Compound  Case  Theory  Length of the Fe-C bond to the dissociating ligand before dissociation [angstrom]  Total bond order to the leaving ligand (Wiberg-Mayer analysis)  Relaxed bond stiffness (inverse compliance) of the bond being cleaved [N/m]  q_Bader(LG), reactant (LG = leaving group) [e]  Bond snapping energy (electronic, unrelaxed fragments) [kJ mol⁻¹]
gas-phase reaction Fe(C2Me2)(CO)4 → Fe(C2Me2)(CO)3 + CO  C2Me2: 2-butyne  PBE0-D3(BJ)  1.798  0.75  261  -0.13  166
gas-phase reaction Fe(CO)4(py) → Fe(CO)3(py) + CO  py: pyridine  PBE0-D3(BJ)  1.787  0.80  278  -0.25  213